DFT results

Co substituting for Si at the coincidence interface of Si-terminated CoSi2(111) with two sheets of graphene, most stable site, one antisite atom per 1.10 nm², matched at 3:7 surface cells, rotated by 10.9°, graphene strained by 0.1% and 0.1% by r2SCAN+rVV10 (remark: an idealized interface, with no sites tried inside the graphene) -> nearest-neighbour Co-Si distance of the antisite atom 2.38 Å, shortest Co-Co bond length at the antisite atom 2.56 Å, QTAIM charge of the Co antisite atom -0.18 e, Hirshfeld atomic magnetic moment of the Co antisite atom 0.00 μ_B, Voronoi atomic volume of the antisite Co atom 10.7 Å³